Simulation summary

Q: What does LAK on r2SCAN geometries give for an O atom (bonded to 1 In, 2 Ga and 1 Zn; 3.74 Å from the defect) at an O vacancy holding two H (charge +2; as one H on metal and a hydroxyl; the missing O was bonded to 2 In and 1 Zn; nearest metals In at 1.9 Å, Zn at 2.3 Å, In at 2.6 Å, Ga at 2.9 Å and Ga at 3.3 Å) in amorphous indium gallium zinc oxide with an atomic ratio of In:Ga:Zn = 3:2:1 (remark: such values missed their lab check; a learned potential made the glass)?
A: The oxygen-17 quadrupolar coupling C_Q is 3.32 MHz.

Q: What does r2SCAN give for Ti at the Σ19 (116)[1-10] symmetric tilt grain boundary in bcc Mo (substituting for Mo 3.8 Å from the boundary plane, one solute atom per 0.61 nm²) (remark: this method missed its lab check)?
A: The segregation energy ΔE$_{seg}$ from a bulk Mo substitutional site (negative if bound) is 0.07 eV.

Q: What does PBEsol on HSE06 geometries give for a H–vacancy defect pair ($\mathrm{H_{i}}$–$\mathrm{V_{As}}$) in gallium arsenide (charge +1, spin 1/2, about Cs symmetry, nucleus: Ga with 4 As at 2.45 to 2.47 Å, 4.09 Å from the atom with the most spin, mean of 2 alike) (remark: this charge is never the stable one; the isotropic part lacks core polarization)?
A: The ⁶⁹Ga isotropic hyperfine coupling is 83.0 MHz and the axial hyperfine coupling constant b of ⁶⁹Ga (with A∥ = a + 2b) is 3.67 MHz.

Q: What does LAK on r2SCAN geometries give for an O atom (bonded to 3 Ga; 3.33 Å from the defect) at an O vacancy holding two H (charge +2; as one H on metal and a hydroxyl; the missing O was bonded to 3 Ga; nearest metals Ga at 2.0 Å, Ga at 2.2 Å, Ga at 2.6 Å, Ga at 3.2 Å and Ga at 3.4 Å) in amorphous oxide of In and Ga in the atomic ratio 1:5 (remark: such values missed their lab check; a learned potential made the glass)?
A: The oxygen-17 quadrupolar coupling C_Q is -4.20 MHz.

Task: estimate the r2SCAN+rVV10 result for monoclinic (P21/c) Hf0.5Zr0.5O2 with La on 18.8% of the cation sites and compensating vacancies on 4.69% of the O sites (stress-free, one quasi-random Hf13Zr13La6O61 cell).
Answer: mass density ρ 7.520 g cm⁻³ and effective frequency of the polar phonons 303 1/cm

Task: estimate the PBEsol on HSE06 geometries result for a vacancy of N in wurtzite GaN (P63mc) (charge 0, spin 1/2, about Cs symmetry, nucleus: N with 4 Ga at 1.94 to 1.95 Å, 1.95 Å from the atom with the most spin).
Answer: a$_{iso}$(¹⁴N) 28.7 MHz, ¹⁴N anisotropic hyperfine constant b (A∥ = a + 2b) 2.51 MHz, ¹⁴N nuclear quadrupole coupling constant 0.24 MHz and net spin within the atom's Voronoi cell 0.061 electrons

Q: What does r2SCAN+rVV10 give for one V atom on free-standing monolayer h-BN with a single N vacancy (remark: not checked against measurements; the top is a crossing of two electronic states; a trap on the path costs more to leave; from below, a trap on the path costs more to leave; assumes that the spin changes freely; leaving the opening costs more)?
A: The ΔE‡ for downward passage through the sheet, relative to the landing site on the upper face is 1.73 eV and the activation energy for passing through the sheet from below, starting from the landing site is 1.73 eV.

Q: What does RPBE on rescaled r2SCAN geometries give for a free-standing 0.41 nm thick (11-20) film of Ru (P63/mmc) (3 atomic layers, 300 K, current along [1-100]) (remark: not checked against measurements; functionals differ widely on its moments)?
A: The conductance per unit width in the ballistic limit is 5.43 G₀/nm, the ballistic conductance per unit area is 1.03 ×10¹⁵ S/m², the conductance per unit cross section relative to bulk in the ballistic limit is 0.742 and the conductivity normalised by its bulk value at the same constant τ is 0.361.

Task: estimate the PBEsol ΔSCF on r2SCAN+rVV10 geometries result for an Al atom (bonded to 3 N, and to Ni of the surface) of intact adsorbed Al(NMe2)3 on clean NiAl(110) surface (coverage 1.08 per nm²) (remark: its lab check passed, but had no case like this; its calibration, in a metal, may not carry over).
Answer: Al 2p3/2 core-level binding energy relative to E$_F$ (calibrated against one experimental peak) 72.86 eV

Q: What does LAK give for Ta$_5$Ga$_3$ (I4/mcm) (r2SCAN structure)?
A: The average carrier speed at the Fermi level is 3.30 ×10⁵ m/s.

Task: estimate the LAK + Boltzmann transport with a constant relaxation time result for KCu$_4$S$_3$ (P4/mmm) (r2SCAN structure) (remark: the same calculation in r2SCAN missed its lab check on Hall coefficients for a constant mean free path; so anisotropic that a polycrystal's value can lie far from the mean).
Answer: normal Hall coefficient at 295 K (low field along a, negative for n-type conduction) 9.75 ×10⁻¹⁰ m³/C, 295 K low-field ordinary Hall coefficient (B along c, electrons negative, holes positive) 3.75 ×10⁻¹⁰ m³/C and ordinary R$_H$ at 295 K (low-field limit, directional average, negative if electron-like) 7.75 ×10⁻¹⁰ m³/C

Task: estimate the PBEsol result for N-site S ($\mathrm{S_{N}}$) in B1 zirconium nitride (remark: not checked against measurements).
Answer: isotropic elastic dipole (positive for lattice expansion) 17.9 eV

Task: estimate the TASK on r2SCAN geometries result for ZnO (hexagonal, P63mc) with 2.78% Lu occupancy on the Zn site (1.2×10²¹ cm⁻³) (periodic array of neutral dopants, at the undoped r2SCAN lattice, no spin-orbit coupling) (remark: not checked against measurements).
Answer: free-electron-to-donor ratio n/N$_D$ 1

Task: estimate the CCSD(T)//ωB97X-D3(BJ) result for gaseous RuMe(CO) (name: carbonyl(methyl)ruthenium) (remark: not checked against measurements; a ground state's spin is unsure).
Answer: adiabatic electron affinity (AEA) 1.26 eV and anion vertical detachment energy 1.97 eV

Task: estimate the r2SCAN on r2SCAN+rVV10 geometries result for a surface Si atom (bonded to 3 Si, and to Cl of the adsorbate; 0.3 Å below the adsorbate-free surface's top heavy atom) beside the adsorbed product of the step MoO2Cl2 → MoO2Cl* + Cl* on bare Si(100) p(2×2) surface with tilted dimers (coverage 0.85 per nm²) (remark: the product may have lower forms).
Answer: net Bader charge of the silicon atom in the ground state 0.65 e

Task: estimate the r2SCAN+rVV10 result for perovskite-type SrTiO$_3$ in which barium replaces 1 of the strontium atoms in 4 formula units ((001) film clamped to the lattice of SrVO3, space group Cmm2, pseudocubic axes a ≤ b) (remark: this method missed its lab check; for one orientation of the dopants; the cell is polar, so this may be a frozen ferroelectric's response; r2SCAN+rVV10 missed a lab check of how strain shifts anatase's soft mode; omits the quantum motion that keeps real SrTiO3 non-polar).
Answer: frequency of the a-polarised soft phonon 170 1/cm, ω$_{soft}$ (E ∥ b) 80 1/cm, frequency of the c-polarised soft phonon 66 1/cm, fractional soft-mode contribution to ε$_{ion}$ along a 0.21, soft-mode fraction of the ionic dielectric constant along b 0.21 and proportion of the ionic dielectric response along c arising from the soft phonon 0.34